Calculated properties

[GGA-PBE] RuIr, (0001)-oriented film, t_film ≈ 9 Å, surface ∥ parent {0001}_hex, Ag replacing the outermost Ir (remark: doubtful: the average over energy may be far from the value at the Fermi level itself, and can even change the other way): N(E) within ~0.2 eV of EF = 0.887 states/eV per atom
[GGA-PBE] HfTeS2, Bi substituting for Te in a sheet, 12.5% Bi doping: distance between the outermost atomic planes = 6.957 angstrom, average distance from the dopant site to its 4 nearest neighbors = 2.998 angstrom, change in the in-plane area per atom = -1.347 %
[GGA-PBEsol] In2GaAs3 (space group Cc), (010) surface, 12.6 Å film: E_vac − E_VBM = 4.90 eV
[vdW-DF] ordered Hf0.5Zr0.5S2 (space group P21/m), freestanding sheet, 1-layer (remark: doubtful): electron effective mass = 0.48 mₑ